DFT results

According to PBEsol, polar orthorhombic (Pca21) HfO2 with Al on 12.5% of the cation sites and Mo on 6.25% of the cation sites (stress-free, one quasi-random Hf26Al4Mo2O64 cell) (remark: not checked against measurements) has an a-axis lattice parameter of 5.249 Å, a lattice parameter b of 4.972 Å and a unit-cell parameter c of 5.011 Å. According to PBEsol on HSE06 geometries, interstitial Fe in diamond-cubic Ge (Fd-3m) (at the measured lattice, charge +1, spin 3/2, about C3v symmetry, nucleus: Ge with 4 Ge at 2.44 to 2.45 Å, 4.75 Å from the atom with the most spin, mean of 3 alike) has a spin density integrated over the atom's Voronoi cell of 0.009 electrons. At the rev-vdW-DF2 level, subsurface F interstitial at the Al-terminated θ-CuAl2(001) surface (F areal density 1.4 nm⁻², energetically preferred site in the top 2.15 Å of the solid) (remark: this method missed its lab check on pure metals) shows an E_abs of F (gas ref. HF − 0.5 H2, exothermic negative) of -0.38 eV. According to PBE0-D3(BJ) on r2SCAN+rVV10 geometries, the reaction Si-O + H2 → Si-H + H-O of one molecule with one Si-O bond in non-crystalline SiOₓ of composition x = 1.5 (Si44O66 cell) (for one 1.66 Å bond between the attacked Si (bound to 2 O, 2 Si) and the leaving O (bound to 2 Si, bond angle 147°), selected for a low-energy transition state) (remark: the glass is a bond-switching model) has a theoretical E_LUMO − E_HOMO at Γ for the starting cell without the molecule of 4.58 eV, a theoretical reactant-state energy gap of the cell at the Gamma point (molecule alongside) of 4.59 eV, a theoretical E_LUMO − E_HOMO at Γ for the TS cell of 4.59 eV and a theoretical zone-center band gap of the reacted supercell of 4.60 eV. According to DD-PBE0 on HSE06 geometries, Ti on Si's site next to interstitial N in 4H-SiC (P63mc) (4H polytype, charge +2, spin 1/2, on the quasi-cubic site of Si, about Cs symmetry, nucleus: Ti with 5 C at 1.96 to 2.79 Å, 1 N at 2.15 Å and 2 Si at 2.64 Å, part of the defect, 2.15 Å from the atom with the most spin) (remark: transition-metal guests' couplings missed their lab check) has an isotropic part of the ⁴⁷Ti hyperfine tensor of 1.65 MHz and a ⁴⁷Ti anisotropic hyperfine coupling b (A∥ = a + 2b) of 0.52 MHz. At the PBE0-D3(BJ)//ωB97X-D3(BJ) level, the gas-phase ion-pair formation e⁻ + Hf(NMe2)3(NSi2H6) → Hf(NMe2)3⁺ + NSi2H6⁻ + e⁻ (remark: not checked against measurements) shows a thermodynamic threshold (T = 0 K) of 7.39 eV. According to LAK on r2SCAN geometries, a Zn atom (bonded to 4 O; 2.74 Å from the defect) at interstitial H (charge -1; as H on metal; nearest metals Zn at 1.6 Å, Zn at 2.4 Å, Zn at 2.4 Å, Zn at 2.7 Å and Zn at 3.2 Å) in In-Zn-O in the amorphous phase (In:Zn at. ratio 1:3) (remark: such values missed their lab check; a learned potential made the glass; usually not the lowest form at this charge; includes a lasting rearrangement of the glass) has a zinc-67 quadrupolar coupling C_Q of 22.0 MHz. At the r2SCAN+rVV10 level, polar orthorhombic (Pca21) Hf0.75Zr0.25O2 with Ga on 12.5% of the cation sites and compensating vacancies on 3.12% of the O sites (stress-free, one quasi-random Hf21Zr7Ga4O62 cell, single domain, axis 1 the long one and 3 along the polarization as counted from fluorite) (remark: not checked against measurements) shows a piezoelectric coefficient e33 of -1.32 C/m2, a piezoelectric coefficient e31 of -1.49 C/m2, a piezoelectric coefficient e32 of -1.45 C/m2, a piezoelectric coefficient e15 of -0.16 C/m2 and a piezoelectric coefficient e24 of 0.61 C/m2. According to r2SCAN, an O atom (bonded to 3 Ga; 3.03 Å from the defect) at interstitial H (charge -1; as a hydroxyl; nearest metals Ga at 2.4 Å, Ga at 2.5 Å, Ga at 2.6 Å, Ga at 2.8 Å and Zn at 3.0 Å) in amorphous Ga-Zn oxide (Ga:Zn = 2:1) (remark: not checked against measurements; a learned potential made the glass; metals trap two of the electrons; includes a lasting rearrangement of the glass; without the cell's charged background, about 0.2 eV higher per unit of positive charge; with the core hole its sign may differ) has an initial-state oxygen 1s core-electron binding energy minus its mean value in the film without defects of 0.69 eV and a defect-induced initial-state shift in the O 1s binding energy of the same atom of -0.13 eV. According to r2SCAN+rVV10, the etch step (*O)3SiF + HF(g) + H2O(g) → (*O)2SiF2 + *OH + H2O(g) (HF breaking the Si-O back bond, with H2O as the proton's relay) on a-SiO2 slab carrying 1.4 free OH per nm² of surface (1.45 nm² slab cell, reaction at the Si with starting bonds of 1.58 Å to F and 1.63, 1.63 and 1.65 Å to O, of which the 1.65 Å one is cleaved) (remark: one patch of a glass that a learned potential made; one site of one small amorphous model; other bonds change too; the surface is metastable, as it has a lower form) has a highest occupied energy level of the slab relative to vacuum after the reaction step and removal of any gaseous product of -7.83 eV, a position of the slab's lowest empty electronic level after the step and loss of any gaseous product (vacuum level set to zero) of -1.99 eV and a change in outward dipole moment per cell after the reaction step and removal of any gaseous product, relative to the surface before the step of -0.03 e Å. At the PBEsol + non-self-consistent spin-orbit coupling on rescaled r2SCAN geometries level, a freestanding 1.09-nm-diameter nanowire oriented along the [100] direction of diplatinum silicide (I4/mmm, no. 139) (24 atoms per unit cell, composition Pt16Si8) shows a Fermi-level DOS per atom of 0.518 states/(eV atom). According to PBEsol ΔSCF on HSE06 geometries, a Hf atom (bonded to 6 O at 2.06 to 2.30 Å; 2.1 Å from the defect's centre; 4.0 Å into the orthorhombic Hf0.5Zr0.5O2 from the interface) at an O vacancy (charge -2; 4.5 Å into the orthorhombic Hf0.5Zr0.5O2 from the interface) in a stack of orthorhombic Hf0.5Zr0.5O2(100) slab supported on non-crystalline SiO2 (remark: atoms' shifts narrowly missed their lab check; one small model of the interface; the alloy is an ordered stand-in; the frozen core made Hf's shifts 21% too large in test molecules) has a Hf 4f XPS shift relative to the mean line of pristine orthorhombic Hf0.5Zr0.5O2 of -0.93 eV, a Hf 4f shift, initial-state part, relative to the mean line inside the defect-free orthorhombic Hf0.5Zr0.5O2 of -0.36 eV and a core-hole screening contribution to the Hf 4f BE shift, referenced to the average over interior sites of defect-free o-Hf0.5Zr0.5O2 of -0.57 eV. At the optB88-vdW on rev-vdW-DF2 geometries level, an ordered monolayer of the phosphonic acid C2H7O3P (R-PO(OH)2 → RPO3H* + ½ H2, R = ethyl) on (111) face of bare platinum (remark: not checked against measurements; a small difference, which magnifies errors; at one density or more, includes a rearrangement of the surface) shows a differential reaction energy per molecule from 4.28 to 5.00 molecules/nm² (negative = favorable) of -1.2 eV. According to PBEsol on HSE06 geometries, H_i-W_Hf in monoclinic hafnium oxide (P21/c, no. 14) (charge 0, spin 1/2, about C1 symmetry, nucleus: Hf with 7 O at 2.04 to 2.26 Å, 3.34 Å from the atom with the most spin) has a spin density integrated over the atom's Voronoi cell of 0.009 electrons. At the DD-PBE0 on HSE06 geometries level, H_i-Al_Ge in α-quartz germanium dioxide (P3121, no. 152) (charge +1, spin 1/2, about C1 symmetry, nucleus: O with 1 Al at 1.69 Å and 1 Ge at 1.73 Å, 2.8 Å from the atom with the most spin) (remark: HSE06, which gave the structure, may spread the hole too far) shows an isotropic hyperfine interaction with the oxygen-17 nucleus of -1.86 MHz, a ¹⁷O anisotropic HFCC A_aniso (A∥ = A_iso + 2A_aniso) of -5.51 MHz, a ¹⁷O NQCC of -5.68 MHz and a spin density integrated over the atom's Voronoi cell of 0.029 electrons. At the harmonic transition-state theory on rev-vdW-DF2 level, the reaction Ru(hfac)2(CO)2* → Ru(hfac)2(CO)* + CO* on Ru(0001) precovered with 5.0 O per nm² (1.59 nm² cell, hfac: hexafluoroacetylacetonate) (remark: this method missed its lab check on clean surfaces' barriers; any barrier to entering the layer is left out; may be too fast, as any rise to the separated fragments isn't counted) shows a decadic logarithm of the reactive sticking coefficient at 300 °C in the absence of blocking by the layer of 0.0. According to HISS, the N-decorated V_O near the interface between Al2O3 and Al0.25Ga0.75N(0001) (1.1 Å into amorphous Al2O3 from interface 2 (N face, (000-1), of Al0.25Ga0.75N)) (remark: one site in one model; a nearby site is lower; a lower state of another sort isn't counted; a lower structure may be missing; not checked against measurements) has an energy released on binding a free N atom when EF lies at the top of the Al0.25Ga0.75N valence band of 3.08 eV. At the r2SCAN level, Nb_Sn-Ga_Sn in cassiterite (tin dioxide) (ground-state structure at each charge state q) (remark: not checked against measurements) shows an Ω_rel at q = 0 of -6.6 Å3, a strain derivative of the formation energy in charge state 0 under tensile biaxial strain in the (001) plane of 70 meV/% and a dE_f/dε (uniaxial stress ∥ [100], tensile ε > 0, q = 0) of 14 meV/%. According to HSE06, Ir on Zn's site in MgZn3Se4 (P-43m) (an ordered alloy) (remark: spin-orbit coupling matters here, and is left out; less sure for a partly filled d or f shell; the host's gap may be too narrow) has a transition level ε(+1/0) measured from the VBM of 0.82 eV, a transition level ε(+1/0) measured down from the CBM of 1.81 eV, a transition level ε(0/-1) measured from the VBM of 2.33 eV and a transition level ε(0/-1) measured down from the CBM of 0.30 eV. At the r2SCAN level, an O atom (bonded to 2 In and 2 Ga; 3.85 Å from the defect) at an O vacancy holding two H (charge 0; as two H on metals; the missing O was bonded to 1 In and 2 Ga; nearest metals Ga at 2.0 Å, In at 2.0 Å, Ga at 2.4 Å, Ga at 3.0 Å and Ga at 3.2 Å) in In-Ga-O in the amorphous phase (In:Ga at. ratio 1:5) (remark: such values missed their lab check; a learned potential made the glass) shows a nuclear quadrupole coupling constant C_Q of ¹⁷O of -2.12 MHz and a ηQ of 0.70. At the r2SCAN on HSE06 geometries level, P_Si-F_O in zircon (ZrSiO4) (charge -1, spin 1/2, about C1 symmetry, nucleus: Si with 4 O at 1.60 to 1.63 Å, 3.65 Å from the atom with the most spin) (remark: this charge is never the stable one; the isotropic part lacks core polarization) shows an isotropic hyperfine constant a(²⁹Si) of -10.1 MHz and an anisotropic part b of the silicon-29 hyperfine interaction (where A∥ = a + 2b) of -0.54 MHz. According to PBEsol on HSE06 geometries, W_Ga in zinc-blende gallium phosphide (F-43m, no. 216) (charge +1, spin 1, about Td symmetry, nucleus: W with 4 P at 2.36 Å, part of the defect and with the most spin) has a spin density integrated over the atom's Voronoi cell of 1.260 electrons. According to B3LYP-D4/C-PCM, the first intermediate in the aqueous cleavage of the Ge-O bond of Ge(OH)3-OGe(OH)3 (a cluster model of GeO2) by oxalic acid (3 further explicit waters, etchant at 1 mol/L, associative path; at this point: adduct) has a Ge-O bond distance (bond to the leaving group) of 1.790 Å. According to r2SCAN, a Zn atom (bonded to 4 O; 3.92 Å from the defect) at an O vacancy holding one H (charge +1; as H on metal; the missing O was bonded to 4 Zn; nearest metals Zn at 1.9 Å, Zn at 1.9 Å, Zn at 2.0 Å, Zn at 2.5 Å and Zn at 3.5 Å) in In-Zn-O in the amorphous phase (In:Zn at. ratio 1:2) (remark: such values missed their lab check; a learned potential made the glass) has a zinc-67 quadrupolar coupling C_Q of 16.0 MHz and a ηQ of 0.78. At the r2SCAN level, Li_Al-B_Al in wurtzite aluminum nitride (q = -2) shows a Bader effective charge of an individual N atom at a distance of 3.4 Å from the defect center of -2.35 e, an Al Bader charge averaged over 2 atoms located 3.4 Å from the center of the defect of 2.40 e, an Al Bader charge averaged over 3 atoms located 4.0 Å from the center of the defect of 2.39 e and a Bader effective charge of an individual Al atom at a distance of 4.1 Å from the defect center of 2.40 e. At the HSE06 ΔSCF on r2SCAN+rVV10 geometries level, a C atom (bonded to O and Mo, and to Cu of the surface) of intact adsorbed Mo(CO)6 on bare Cu2O(111) surface (surface concentration Γ = 0.81 nm⁻²) (remark: not checked against measurements; another termination may be more stable; the surface is metastable, as it has a lower form; partly dissociated, with a bond stretched by over 18%; includes a rearrangement of the slab; a bond of the surface opens; less sure, as electrons probably drifted into a level that the hole pulls down) shows a C 1s binding energy shift referenced to the C bonded to O and Mo in gas-phase hexacarbonylmolybdenum of -1.53 eV. At the RPBE//rev-vdW-DF2 level, the reaction MoCp(NO)* → Mo(Cp)* + NO* on Mo(111) (remark: only an estimate, as no saddle converged) shows a forward activation barrier from the adsorbed reactant of 0.37 eV. According to rev-vdW-DF2, CHCHCHCC adsorbate on Ni2Al3(10-11), Al-terminated (remark: this method missed its lab check) has an energy of formation from CH4(g) and H2(g) of 5.41 eV. At the HSE06 level, an As vacancy with added N near the interface of Al2O3 on In0.5Ga0.5As(001) terminated by arsenic (1.1 Å below the upper Al2O3/As-terminated In0.5Ga0.5As(001) interface (interface 1), in the In0.5Ga0.5As) (remark: one site in one model; shallow levels aren't counted) shows a q (E_VBM ≤ EF ≤ E_CBM, In0.5Ga0.5As) of 0.00 e. At the r2SCAN ΔSCF level, an O atom (neighbours Ga at 1.85 Å (which has 4 O), Ga at 1.94 Å (5 O), Zn at 2.08 Å (4 O); 2.45 Å from the defect) at interstitial H (charge -1; as H on metal; nearest metals Ga at 1.6 Å, Zn at 1.9 Å, Ga at 3.0 Å, Ga at 3.2 Å and Ga at 3.2 Å) in amorphous Ga-Zn oxide (Ga:Zn = 5:1) (remark: not checked against measurements; a learned potential made the glass; usually not the lowest form at this charge; without the cell's charged background, about 0.2 eV higher per unit of positive charge) shows an O 1s core-level shift (CLS) from the mean O binding energy in the pristine film of -0.63 eV. At the RPBE//rev-vdW-DF2 level, Si2H6* dissociating to SiH3SiH2* + H* on Ni/Si-terminated NiSi(111) at 1.3 iPr-amd/nm² (1.54 nm² cell, iPr-amd: N,N'-diisopropylacetamidinate) (remark: the layer rearranges into a higher form than its reference, and a lower one may exist; the barrier may be far too high, as the top wasn't joined to the reactant; no saddle, as the path falls straight to the products) shows an energy at the proposed path's maximum minus that of the non-interacting adsorbed products of 1.42 eV. At the r2SCAN level, vacancy-assisted Ge migration in dinickel silicide (Pnma, no. 62) (Ni sublattice, paired with V_Ni, lattice parameters b < a < c) shows a net atomic charge of Ge from Bader analysis, lowest-energy state of 0.04 e, a local magnetic moment on Ge in the most stable configuration of 0 Bohr magnetons, a relaxation volume in the lowest-energy state of 2.9 Å3, a shortest Ge–Ni interatomic distance in the most stable configuration of 2.38 Å and a shortest Ge–Si interatomic distance in the most stable configuration of 2.46 Å.